DFT results

Crystal	Case	Method	Remark	Result
GaF₃(011̄2) (6-fold coordinated site)	reaction GaCl* + 2 F* → Ga vacancy + GaF2Cl(g) at a top Ga atom (originally bonded to 6 F), cell area 2.01 nm²	r²SCAN+rVV10	not checked against measurements	desorption energy of the etching product 4.46 eV
4H-silicon carbide	arsenic–vacancy defect pair (As_Si–V_C), 4H polytype, -1 charge state, at the C site with 4 Si neighbors at 1.89 Å and the Si site with 4 C neighbors at 1.89–1.90 Å	r2SCAN	such values missed their lab check	initial-state ΔEB(C 1s) w.r.t. perfect crystal (avg. of 2 atoms at r = 2.5 Å from defect center, lower-valued of 2 site types at this r) 0.03 eV; initial-state ΔEB(C 1s) w.r.t. perfect crystal (one atom at r = 2.5 Å from defect center, higher-valued of 2 site types at this r) 0.23 eV; initial-state ΔEB(C 1s) w.r.t. perfect crystal (avg. of 2 atoms at r = 3.1 Å from defect center, lower-valued of 2 site types at this r) -0.42 eV; initial-state C 1s core-level binding energy shift relative to the pristine crystal, averaged over 2 atoms at 3.1 Å from the defect center (higher value of 2 inequivalent site types at that distance) -0.07 eV; initial-state C 1s BE shift vs. the perfect crystal (avg. of 2 atoms, 3.3 Å from defect center) -0.55 eV; initial-state C 1s BE shift vs. pristine bulk (one atom, 3.8 Å from defect center) -0.57 eV